Computed values

| Formula | Space group | Case | Functional | Remark | Bulk modulus K [GPa] | expt. |
|---|---|---|---|---|---|---|
| Sr2PH | P4/mmm | on the lattice of Sr2AsH | PET-MAD-S 1.6 (machine-learned potential) | - | 34 | - |
| ordered HgSe0.25S0.75 | P-43m | - | LDA | - | 63 | - |
| chalcopyrite ZnSnAs2 | I-42d | - | GGA-PBEsol | - | 61 | - |
| FePtAuNi | Pmmm | - | EAM (force field) | not the ground state | 181 | - |
| sodium tetrafluoroscandate | R-3m | - | GGA-PBE | - | 61 | - |
| Pd | Fm-3m | - | GGA-PBEsol | - | 206 | bulk modulus 193 GPa (compressibility) |
| CrMoN2 | Pmm2 | - | MACE-MPA-0 (machine-learned potential) | - | 346 | - |
| MgCdHg3Se5 | Imm2 | - | GGA-PBEsol | - | 50 | - |
| ordered CdS0.5Se0.5 | R3m | - | PBE+D3 | - | 57 | - |
| Li7SbO6 | R3 | - | GGA-PBEsol | - | 93 | - |
| InB3P4 | P-43m | - | PET-OMAD-S (machine-learned potential) | - | 125 | - |
| AlGa2SbAs2 | P3m1 | - | PET-MAD-S 1.6 (machine-learned potential) | - | 60 | - |
| body-centered cubic vanadium metal | - | - | LDA | - | 207 | bulk modulus 155.6 GPa (cubic, single crystal, 300 K, from single-crystal elastic constants) |
| AgLiTa2O6 | Cmmm | - | GGA-PBE | - | 158 | - |
| Al | Fm-3m | - | PW91 | - | 75 | bulk modulus 70 GPa (approximate) |
| Cd3Hg3SSe5 | P3m1 | - | MACE-MPA-0+D3(BJ) (machine-learned potential) | - | 46 | - |
| LiCdBi | F-43m | - | PET-OMat-S (machine-learned potential) | - | 38 | - |
| zinc-blende cadmium monoxide | - | - | r²SCAN | - | 106 | CdO (Fm-3m): bulk modulus 140 GPa |
| cubic tripotassium antimonide | - | - | GGA-PBEsol | - | 14 | - |
| TaCo2Al | P4/mmm | - | GGA-PBEsol | - | 198 | - |
| GaAlAsSb | P3m1 | - | PET-MAD-S 1.6 (machine-learned potential) | - | 59 | - |
| CuAgBrI | R3m | - | MACE-MPA-0 (machine-learned potential) | - | 34 | - |
| SiGe | Cm | - | r²SCAN | - | 85 | - |
| Li2CdSiTe4 | I-4 | - | GGA-PBE | - | 25 | - |
| ordered In0.5Ga0.5P | P3m1 | - | GGA-PBE | - | 65 | - |
| Ta2CrC2 | R-3m | - | PET-OMat-S (machine-learned potential) | - | 227 | - |
| LaSiGeTaO8 | I-4m2 | - | SevenNet-0 (machine-learned potential) | - | 162 | - |
| ScLuO3 | P3m1 | - | SevenNet-l3i5+D3(BJ) (machine-learned potential) | doubtful: the cell is unstable against strain in DFT | 165 | - |
| PtPdSi2 | Pmc2_1 | - | PET-OMat-S (machine-learned potential) | - | 159 | - |
| Li2Co3Ni3C2 | P-4m2 | - | PET-OMat-S (machine-learned potential) | - | 170 | - |
| cubic perovskite caesium germanium chloride | - | - | CHGNet 0.3.0 (machine-learned potential) | - | 31 | - |
| In6N5P | Cm | - | GFN1-xTB (tight binding) | - | 72 | - |